Simulation summary

## amorphous indium gallium zinc oxide with an atomic ratio of In:Ga:Zn = 5:1:6, In atom (bonded to 4 O; to 5 O without the defect; 2.42 Å from the defect) at an O vacancy holding two H (charge +2; as one H on metal and a hydroxyl; the missing O was bonded to 2 In and 1 Ga; nearest metals Ga at 1.8 Å, In at 2.3 Å, In at 2.4 Å, Zn at 3.4 Å and Zn at 3.7 Å)
LAK on r2SCAN geometries results
remark: such values missed their lab check, which had only other elements; a learned potential made the glass
¹¹⁵In C_Q: -271 MHz

## amorphous indium gallium zinc oxide with an atomic ratio of In:Ga:Zn = 2:1:2, In atom (bonded to 5 O; to 6 O without the defect; 2.44 Å from the defect) at an O vacancy (charge +2; the missing O was bonded to 2 In and 1 Ga; nearest metals Ga at 2.0 Å, In at 2.4 Å, In at 2.4 Å, Zn at 3.1 Å and Ga at 3.3 Å)
HSE06 on r2SCAN geometries results
remark: such values missed their lab check, which had only other elements; a learned potential made the glass
¹¹⁵In C_Q: -269 MHz

## amorphous In-Ga-Zn oxide (In:Ga:Zn = 3:1:2), In atom (with a share of the trapped electrons; neighbours O at 2.18, 2.25, 2.26, 2.36 and 2.43 Å; nearest metal Zn at 2.84 Å; 1.83 Å from the defect) at an O vacancy (charge 0; the missing O was bonded to 1 In and 2 Zn; nearest metals Zn at 1.7 Å, Zn at 1.8 Å, In at 1.8 Å, In at 3.2 Å and Ga at 3.5 Å)
r2SCAN results
remark: such values missed their lab check, which had only other elements; a learned potential made the glass
¹¹⁵In C_Q: -277 MHz
asymmetry η$_{Q}$ of the quadrupole coupling tensor: 0.07

## amorphous In-Ga oxide (In:Ga = 1:2), In atom (bonded to 6 O; 4.00 Å from the defect) at an O vacancy (charge 0; the missing O was bonded to 3 In and 1 Ga; nearest metals In at 1.7 Å, Ga at 2.1 Å, In at 2.3 Å, In at 2.4 Å and Ga at 3.0 Å)
r2SCAN results
remark: such values missed their lab check, which had only other elements; a learned potential made the glass
¹¹⁵In C_Q: -338 MHz
asymmetry η$_{Q}$ of the quadrupole coupling tensor: 0.14

## amorphous indium gallium zinc oxide with an atomic ratio of In:Ga:Zn = 3:1:1, In atom (bonded to 5 O; 3.71 Å from the defect) at an O vacancy with one H 2.9 Å away (charge -1; as H on metal; the missing O was bonded to 2 In, 1 Ga and 1 Zn; the metals nearest to the vacant site are In at 1.4 Å, Ga at 1.7 Å, In at 2.5 Å, Zn at 2.5 Å and In at 3.6 Å)
LAK on r2SCAN geometries results
remark: such values missed their lab check, which had only other elements; a learned potential made the glass; metals trap two of the electrons, and in HSE06 such forms are almost never as stable as charge +1
¹¹⁵In C_Q: 177 MHz

## amorphous In-Ga-Zn oxide (In:Ga:Zn = 3:2:1), In atom (bonded to 5 O; to 6 O without the defect; 2.37 Å from the defect) at an O vacancy (charge 0; the missing O was bonded to 2 In and 2 Ga; nearest metals Ga at 1.7 Å, Ga at 1.8 Å, In at 2.0 Å, In at 2.4 Å and In at 3.5 Å)
r2SCAN results
remark: such values missed their lab check, which had only other elements; a learned potential made the glass; includes a lasting rearrangement of the glass
¹¹⁵In C_Q: -175 MHz
asymmetry η$_{Q}$ of the quadrupole coupling tensor: 0.56

## amorphous In-Ga-O with In:Ga = 3:1, In atom (neighbours O at 2.09, 2.14, 2.21, 2.24 and 2.28 Å; H at 1.84 Å; nearest metal Ga at 3.09 Å; 1.84 Å from the defect) at an O vacancy holding two H (charge 0; as two H on metals; the missing O was bonded to 3 In and 1 Ga; nearest metals In at 2.1 Å, Ga at 2.2 Å, In at 2.3 Å, In at 2.4 Å and In at 3.3 Å)
HSE06 on r2SCAN geometries results
remark: such values missed their lab check, which had only other elements; a learned potential made the glass
¹¹⁵In C_Q: -145 MHz
asymmetry η$_{Q}$ of the quadrupole coupling tensor: 0.36

## amorphous In-Zn oxide (In:Zn = 2:1), In atom (bonded to 6 O at 2.09 to 2.36 Å), defect-free, quenched sample 5
HSE06 on r2SCAN geometries results
remark: such values missed their lab check, which had only other elements; a learned potential made the glass
¹¹⁵In C_Q: 211 MHz